Calculated properties

Within HSE06 on r²SCAN geometries, a Ga atom (bonded to 4 O at 1.84 to 1.88 Å) (the higher in coupling of 2 such) in amorphous GaZnO_x (Ga/Zn = 5/1) (undefected host, quenched structure no. 3) (remark: such values missed their lab check; a learned potential made the glass) is found to have a nuclear quadrupole coupling constant C_Q of ⁷¹Ga of 25.4 MHz.
Within r²SCAN+rVV10, a gain peak (mostly the O-H stretch of hydrogen-bonded OH bonded to two Al; the higher in wavenumber of 2 such) in the infrared difference spectrum (after less before, reacting groups only, field normal to the surface, 20 cm-1 line width) of the step O-H* + (O)2MoF4* → (O)3MoF3* + HF (earlier: MoF6 binds at O-H and loses F as HF, then the grafted group loses F as HF to another O-H) on hydroxylated α-Al2O3(0001) (15.3 bridging OH/nm²) (cell area 1.4 nm²) (remark: not checked against measurements; the product may have lower forms) is found to have an IR intensity gain per cell, expressed as a single line of equal peak height of 1.1 km/mol.
the reaction H2* → 2 H* on Al-terminated Al3Ta(110) precovered with 21.5 H per nm² (surface cell area 1.4 nm²) was studied in rev-vdW-DF2 (remark: this method missed its lab check on clean surfaces' barriers; the barrier may be too high, as the path starts above the reactants' lowest state; the layer rearranges into a higher form than its reference, and a lower one may exist; the layer is metastable), where its ETS − EIS, with the adsorbed reactant as initial state equals 1.36 eV, its apparent activation energy relative to the gas-phase reactant equals 1.27 eV and its change in transition-state energy from the clean surface, with both energies relative to the gas equals 0.33 eV.
Within r²SCAN molecular dynamics, the recoil ejection of SiCl2 from the surface of bare p(2×2) buckled-dimer (100) surface of silicon modified by adding 8.5 chlorine atoms per square nanometer (6.226 eV of recoil energy imparted along the outward normal to the entire SiCl2 moiety, attached via 2 Si–Si bonds with its Si lying 3.57 Å beneath the topmost atom, 1.18 nm² simulation cell, 0 K, single run) is found to have a maximum substrate atom displacement at the moment of SiCl2 escape of 1.14 Å.
Within r²SCAN molecular dynamics, the tungsten recoil atom in tungsten disulphide (WS2) (2H, PKA with 6 S neighbours, 150 atoms, T = 0 K, r2SCAN+rVV10 lattice, ≈3° from the reverse of one bond vector, 42° from the closest bond vector, θc = 47°, passing 1.3 Å from the S atom 3.8 Å ahead, one run with E_PKA = 20.6 eV) is found to have a potential energy relative to the perfect crystal at 10.18 fs of 2.72 eV, a potential energy relative to the perfect crystal at 12.79 fs of 3.87 eV, a potential energy relative to the perfect crystal at 18.38 fs of 5.71 eV, a potential energy relative to the perfect crystal at 27.92 fs of 6.94 eV, a potential energy relative to the perfect crystal at 44.32 fs of 10.38 eV and a potential energy relative to the perfect crystal at 61.82 fs of 12.81 eV.
Within r²SCAN, an O atom (bonded to 2 Ga and 1 Zn; 2.61 Å from the defect) at interstitial H (charge -1; as H on metal; nearest metals Ga at 1.8 Å, In at 2.1 Å, Ga at 2.5 Å, Zn at 2.6 Å and Ga at 2.6 Å) in a-In–Ga–Zn–O with cation ratio In:Ga:Zn = 1:3:2 (remark: such values missed their lab check; a learned potential made the glass; usually not the lowest form at this charge) is found to have a ¹⁷O quadrupolar coupling constant C_Q of 5.86 MHz and an asymmetry parameter η of the electric field gradient tensor of 0.68.
A C atom (bonded to 1 B at 1.64 Å and 3 Si at 1.90 to 1.91 Å; bonded to the added B; 1.3 Å into the 4H-SiC from the interface at the Si face (0001) of 4H-SiC) at a Si dangling bond (backed by three C) with B in place of the Si (charge 0; 1.2 Å into the 4H-SiC from the interface at the Si face (0001) of 4H-SiC) in a stack of SiO2 on the polar faces of 4H-SiC was studied in r²SCAN ΔSCF on HSE06 geometries (remark: atoms' shifts narrowly missed their lab check; one small model of the interface), where its ΔBE (C 1s, same atom, with defect minus without) equals 0.23 eV.
O_i near the a-SiO2/a-InGaZnO4 interface (1.2 Å into the amorphous InGaZnO4 from interface 1, bonded to 1 In + 1 O at charge +2, bonded to 2 Ga + 1 In at charge -2) was studied in HISS (remark: one site in one model; a metastable level in HSE06; not converged with the cell's size; the same calculation in HSE06 missed its lab check), where its Fermi level above the amorphous InGaZnO4 VBM at which charge states -1 and -2 have equal formation energy equals 1.93 eV.
An O atom (neighbours Zn at 2.00 Å (which has 4 O), In at 2.12 Å (5 O), In at 2.20 Å (4 O), Zn at 2.27 Å (5 O); 2.88 Å from the defect) at an O vacancy (charge 0; the missing O was bonded to 3 In and 1 Zn; nearest metals Zn at 1.9 Å, In at 1.9 Å, In at 2.1 Å, In at 2.3 Å and Ga at 3.3 Å) in a-In–Ga–Zn–O with cation ratio In:Ga:Zn = 2:1:3 (1 eV broadening applied, energy calibrant: measured ZnO peak) was studied in LAK with a full core hole on r²SCAN geometries (remark: such values missed their lab check; a learned potential made the glass), where its O K-edge XANES peak energy (peak 5 of 5) equals 546.0 eV.
Within harmonic transition-state theory on r²SCAN+rVV10//rev-vdW-DF2, the reaction CoCl2* → CoCl* + Cl* on Si-terminated CoSi2(111) precovered with 9.0 Cl per nm² (1.12 nm² cell) (remark: the same calculation in rev-vdW-DF2 missed its lab check on clean surfaces' barriers; the surface itself rearranges; the layer rearranges into a higher form than its reference, and a lower one may exist; an adsorbed state may be short-lived; the saddle has no imaginary mode on a rigid slab; may include a further rebuilding of the surface; the saddle is mainly another motion than the bond's breaking; the reactant is unbound in this method, so this means little) is found to have a base-10 logarithm of the forward reaction rate constant in s⁻¹ at 200 °C of 10.5, a base-10 logarithm of the forward reaction rate constant in s⁻¹ at 300 °C of 10.9 and a base-10 logarithm of the forward reaction rate constant in s⁻¹ at 400 °C of 11.1.
Within ωB97M-V//ωB97X-D3(BJ), gaseous Y(OH)(OiPr)2 (name: hydroxodiisopropoxoyttrium) (remark: not checked against measurements) is found to have a vertical ionization potential of 9.28 eV, a first adiabatic ionization energy of 8.53 eV, an electron affinity (vertical) of 0.09 eV, an EA_ad of 0.33 eV and an anion VDE of 0.55 eV.
gaseous AsH(NEtMe)2 (name: bis(ethylmethylamino)arsine) was studied in ωB97M-V without VV10//ωB97X-D3(BJ) (remark: not checked against measurements), where its average static electronic dipole polarizability equals 18.6 Å^3.
An O atom (bonded to 3 In; to 4 In without the defect; 3.65 Å from the defect) at an O vacancy holding two H (charge +2; as one H on metal and a hydroxyl; the missing O was bonded to 4 In; nearest metals In at 2.0 Å, In at 2.3 Å, In at 2.4 Å, In at 2.9 Å and In at 4.0 Å) in a-In2O3 was studied in r²SCAN (remark: not checked against measurements; a learned potential made the glass; without the cell's charged background, about 0.2 eV higher per unit of positive charge; with the core hole its sign may differ), where its O 1s XPS binding energy shift (initial-state approximation) referenced to the mean of all O sites in the defect-free film equals 0.38 eV and its initial-state oxygen 1s core-electron binding energy minus that of the same atom without the defect equals 0.01 eV.
An O atom (bonded to 4 Zn; 3.06 Å from the defect) at an O vacancy (charge +2; the missing O was bonded to 4 Zn; nearest metals Zn at 2.0 Å, Zn at 2.1 Å, Zn at 2.3 Å, Zn at 2.5 Å and Zn at 3.3 Å) in amorphous In-Zn oxide (In:Zn = 1:5) was studied in HSE06 on r²SCAN geometries (remark: such values missed their lab check; a learned potential made the glass; includes a lasting rearrangement of the glass), where its ¹⁷O quadrupolar coupling constant C_Q equals 1.72 MHz.
Within PBEsol ΔSCF on r²SCAN+rVV10 geometries, a C atom (in C12H31MoN4, which has no bond to the surface; bonded to N and 3 C; one of 2 alike) of reacted Mo(NtBu)2(NMe2)2 (turned into C12H31MoN4 (with H from the slab, with no bond to the surface)) on Ru(0001), with a full layer of H in fcc hollows (coverage 0.63 per nm²) (remark: not checked against measurements; other products may be lower; the hole is probably overscreened in this small cell; a charge-transfer final state, so the main line may lie higher) is found to have a core-level C 1s binding-energy shift (relative to C bonded to N and 3 C in gaseous Mo(NtBu)2(NMe2)2, after adding the adsorbate-free surface's work function) of 0.69 eV.
Ge on C's site next to interstitial C in C (Fd-3m) (charge +1, C1 but nearly Cs symmetry, local vibrational mode: the 3rd highest of 3 found about its light atoms, mostly of atoms other than the defect's C) was studied in r²SCAN, where its fractional contribution to the mode kinetic energy from one C neighbor 1.30 Å from the defect's C equals 0.46, its fraction of the mode's kinetic energy on a nearby C atom (larger contribution of 2 such atoms) equals 0.28 and its modal KE fraction (nearby C, lower value of 2) equals 0.19.
Within PBEsol on r²SCAN geometries, vacancy-assisted gallium migration in Ni2Al3 (P-3m1) (substitutional on the Ni site, paired with a Ni vacancy, chemical potentials limited by the elemental phases or spontaneous vacancy formation, competing compounds neglected) (remark: the same calculation in r2SCAN missed its lab check; the whole cell distorts, so it may depend on the cell's size; an upper bound; diffusion in real samples may be far faster) is found to have a diffusion activation energy at the equilibrium vacancy concentration under Ni-rich conditions of 4.61 eV and a diffusion activation energy at the equilibrium vacancy concentration under Al-rich conditions of 3.06 eV.
gaseous TaOF (name: fluorooxotantalum) was studied in G0W0@ωB97X-D3(BJ)//ωB97X-D3(BJ) (remark: not checked against measurements; spin-contaminated), where its vertical ionization energy from occupied level 1 (counted from the HOMO, degenerate levels as one) equals 8.3 eV, its vertical ionization energy from occupied level 2 (counted from the HOMO, degenerate levels as one) equals 12.7 eV, its vertical ionization energy from occupied level 3 (counted from the HOMO, degenerate levels as one) equals 12.9 eV, its vertical ionization energy from occupied level 4 (counted from the HOMO, degenerate levels as one) equals 13.0 eV, its vertical ionization energy from occupied level 5 (counted from the HOMO, degenerate levels as one) equals 15.9 eV and its vertical ionization energy from occupied level 6 (counted from the HOMO, degenerate levels as one) equals 16.7 eV.
the gas-phase oxidative addition Ir(EtCp)(CO) + CH4 → IrH(EtCp)(CH3)(CO) was studied in PW6B95-D3(BJ) on a saddle from the learned potential OrbMol-v2 (remark: not checked against measurements; DFT didn't confirm this saddle; strong spin-orbit coupling is left out), where its transition-state energy without ZPE or thermal corrections vs. the free reactants (singlet route, step 2 of 2) equals -60.1 kJ/mol.
Within HSE06, the B_N-N_B associate in h-boron nitride (P6_3/mmc) (at the measured lattice, charge +1, spin 1/2, about Cs symmetry, nucleus: B with 3 N at 1.44 to 1.54 Å, 1.54 Å from the atom with the most spin) (remark: in a test radical the isotropic part was over 25% off the all-electron value) is found to have a principal ¹¹B hyperfine coupling constant of smallest magnitude of -8.81 MHz, a middle ¹¹B hyperfine tensor eigenvalue (ordered by magnitude) of -13.9 MHz, a principal ¹¹B hyperfine coupling constant with the largest absolute value of -14.3 MHz and a core-polarization contribution to the ¹¹B isotropic hyperfine coupling constant of 1.41 MHz.
Within DD-RSH-CAM, Sb_Se in Ge4SeS3 (P-1) (ordered alloy) (remark: a further charge may be stable; this method missed its lab check) is found to have a lowest stable charge state q of -1 e.
the gas-phase reaction Ta(N(CH3)2)5 + CH3 → Ta(CH3NCH2)(N(CH3)2)4 + CH4 was studied in ωB97X-D3(BJ), where its C–H interatomic distance for the bond that reacts in the first reactant equals 1.11 Å, its Mayer's bond order for the reacting carbon-hydrogen bond in the first-listed reactant equals 0.95, its Hirshfeld charge of Ta in the first reactant equals 0.73 e and its Hirshfeld charge of the reaction-site C atom in the first reactant equals -0.07 e.
Within DD-r²SCAN, Fe on Ga's site next to interstitial Be in wurtzite GaN (P63mc) (in its lowest form at each charge) (remark: not checked against measurements) is found to have a P_min (q = +1, EF at VBM), lowest principal value of the elastic dipole tensor Pij (P > 0 for expansion) of 7.8 eV, a middle principal elastic dipole moment at charge +1, Fermi level at VBM (sign convention: positive expands the crystal) of 8.2 eV and a highest elastic dipole principal value for the defect with charge +1, Fermi level at the top of the valence band (expansion positive) of 12.4 eV.
H at an interstitial site in amorphous In-Ga-Zn oxide (In:Ga:Zn = 3:1:1 at. ratio) (168-atom model no. 2, EF = E_CBM, chemical potential from ½H2) was studied in r²SCAN (remark: a learned potential made the glass; the activation energy is too high, to judge by measurements), where its sum of the lowest formation energy and the long-range migration barrier, charge +1 equals -0.22 eV.